First-principles data

According to r²SCAN+rVV10, P-6m2 WC(10-11) on Fd-3m Ge(110), fit 3 (remark: this method failed a lab check: work of separation) has a work of interfacial separation of 2.92 J m⁻².

According to r²SCAN+rVV10, SnO2(101) [P42/mnm] grown on GaPO4(10-10) [P3121] has a work of interfacial separation of 1.16 J m⁻², a minimum interfacial distance of 1.85 Å and an interfacial dipole of -0.663 eV.

According to r²SCAN+rVV10, I-42d CuInS2(101) on Fm-3m PbS(110) has a work of interfacial separation of 0.809 J m⁻², a minimum interfacial distance of 2.49 Å and an interfacial dipole of 1.20 eV.

According to r²SCAN+rVV10, CaMoO4(001) [I41/a] grown on HfZrO4(001) [P-1] [baddeleyite (001)] has a work of interfacial separation of 2.12 J m⁻², a minimum interfacial distance of 2.23 Å and an interfacial dipole of -0.342 eV.

At the r²SCAN+rVV10 level, InTe(100) [Fm-3m] grown on KCl(100) [Fm-3m], lattice match 2 (remark: this method failed a lab check: work of separation) shows a work of interfacial separation of 0.222 J m⁻².

At the r²SCAN+rVV10 level, F-43m ZnS(110) on I-42d CuGaS2(110) shows a work of interfacial separation of 1.34 J m⁻², a minimum interfacial distance of 2.27 Å and an interfacial dipole of -0.183 eV.

According to r²SCAN+rVV10, CdSe(100) [F-43m] grown on HgI2(001) [P42/nmc] has a work of interfacial separation of 0.328 J m⁻², a minimum interfacial distance of 3.31 Å and an interfacial dipole of 0.632 eV.

According to r²SCAN+rVV10, CuI(110) [F-43m] grown on GeTe(11-20) [R3m] has a work of interfacial separation of 0.568 J m⁻², a minimum interfacial distance of 2.57 Å and an interfacial dipole of 0.196 eV.

According to r²SCAN+rVV10, TbHg(100) [Pm-3m] grown on 4H SiC(11-20) (remark: this method failed a lab check: work of separation) has a work of interfacial separation of 3.57 J m⁻².

At the r²SCAN+rVV10 level, LaGaO3(100) [Pnma] grown on LaRhO3(001) [Pnma], lattice match 3 shows a work of interfacial separation of 3.23 J m⁻², a minimum interfacial distance of 2.00 Å and an interfacial dipole of 0.134 eV.

According to r²SCAN+rVV10, SrS(100) [Fm-3m] grown on Al4CO4(010) [Cmc21] has a work of interfacial separation of 0.510 J m⁻², a minimum interfacial distance of 2.24 Å and an interfacial dipole of -1.27 eV.

According to r²SCAN+rVV10, LiCl(100) [Fm-3m] grown on Cs2PtCl6(111) [Fm-3m], lattice match 2 has a work of interfacial separation of 0.203 J m⁻², a minimum interfacial distance of 3.04 Å and an interfacial dipole of 0.202 eV.

At the r²SCAN+rVV10 level, Cu3Sn(021) [Pmmn] grown on SiC(110) [F-43m] (remark: this method failed a lab check: work of separation) shows a work of interfacial separation of 2.32 J m⁻².

Measurements on Ni on SiO2 find a work of adhesion of 1.02 J/m² (liquid metal, sessile drop). According to r²SCAN+rVV10, Ni(001) on SiO2(0001) (quartz structure) (remark: this method failed a lab check: a work of adhesion's change between two substrates) has a work of separation (WoS) of 0.350 J m⁻², a work of adhesion Wad (at most 2γ_metal) of 0.348 J m⁻² and a contact angle of 152 °.

According to r²SCAN+rVV10, Ca-ended CaSnO3(010) covered by Pt(111) (remark: this method failed a lab check: a work of adhesion's change between two substrates) has a work of separation (WoS) of 1.20 J m⁻², a work of adhesion Wad (at most 2γ_metal) of 1.20 J m⁻² and a contact angle of 115 °.

According to r²SCAN+rVV10, I4/mmm Ba2SnO4(001) on F-43m CdTe(100) has a work of interfacial separation of 0.571 J m⁻², a minimum interfacial distance of 2.20 Å and an interfacial dipole of -2.17 eV.

At the r²SCAN+rVV10 level, KMgF3(100) [Pm-3m] grown on K2HgO2(001) [I4/mmm] shows a work of interfacial separation of 1.34 J m⁻², a minimum interfacial distance of 2.12 Å and an interfacial dipole of 2.99 eV.

At the r²SCAN+rVV10 level, NaF(100) [Fm-3m] grown on BeSe(100) [F-43m] shows a work of interfacial separation of 0.782 J m⁻², a minimum interfacial distance of 1.56 Å and an interfacial dipole of -3.64 eV.

According to r²SCAN+rVV10, Fm-3m NaBr(100) on R-3m CuGaO2(01-12) has a work of interfacial separation of 0.386 J m⁻², a minimum interfacial distance of 2.81 Å and an interfacial dipole of -0.533 eV.

At the r²SCAN+rVV10 level, Mo2C(111) covered by CoAl(110) shows a work of separation (WoS) of 3.30 J m⁻², a work of adhesion Wad (at most 2γ_metal) of 3.30 J m⁻², a contact angle of 76.6 ° and an interlayer distance at the interface of 1.70 Å.

At the r²SCAN+rVV10 level, 2L-YPS4 (remark: this method failed a lab check: work of separation) shows an interlayer separation energy of 0.219 J m⁻².

At the r²SCAN+rVV10 level, I-4 ZnGa2S4(100) on F-43m ZnS(100) shows a work of interfacial separation of 1.89 J m⁻², a minimum interfacial distance of 2.23 Å and an interfacial dipole of -0.580 eV.

According to r²SCAN+rVV10, Sc5Ge3(10-10) [P63/mcm] grown on TiGe2(111) [Fddd], lattice match 2 has a work of interfacial separation of 2.70 J m⁻², a minimum interfacial distance of 2.43 Å and a contact potential difference V_CPD of -1.15 eV.

According to r²SCAN+rVV10, CuI(10-10) [P63mc] grown on Bi2Se3O10(100) [C2/c] has a work of interfacial separation of 0.255 J m⁻², a minimum interfacial distance of 2.16 Å and an interfacial dipole of 0.0666 eV.